First-principles data

CsSbTeO6 (Imma, #74) was studied in hybrid DFT (HSE06), where its computed smallest direct gap equals 3.00 eV.

Ca11Si9As16 (P1, #1) was studied in hybrid DFT (HSE06), where its computed smallest direct gap equals 1.45 eV, its computed band gap with SOC equals 1.16 eV, its mass per unit volume equals 3.70 g cm⁻³ and its E_compound − E_competing phases equals 54 meV per atom.

Within hybrid DFT (HSE06), Ti2ZrSr3O9 (C2/m, #12) is found to have a computed smallest direct gap of 3.58 eV, a computed band gap with SOC of 3.58 eV, a mass per unit volume of 5.26 g cm⁻³ and an E_compound − E_competing phases of 16 meV per atom.

Within hybrid DFT (HSE06), LaGeSe3 (P2_1/c, #14) is found to have a computed smallest direct gap of 2.50 eV.

Within hybrid DFT (HSE06), Mo2Ba3O7 (I4/mmm, #139) is found to have a computed smallest direct gap of 1.47 eV, a computed band gap with SOC of 1.41 eV, a mass per unit volume of 6.72 g cm⁻³ and an E_compound − E_competing phases of -17 meV per atom.

Mo4O11 (Pc, #7) was studied in r²SCAN+U, where its computed smallest direct gap equals 0.72 eV and its computed band gap with SOC equals 0.67 eV.

Within hybrid DFT (HSE06), ZnLi2Se2 (P3m1, #156) is found to have a computed smallest direct gap of 2.49 eV.

Within hybrid DFT (HSE06), Ga4SrO7 (C2/c, #15) is found to have a computed smallest direct gap of 4.36 eV.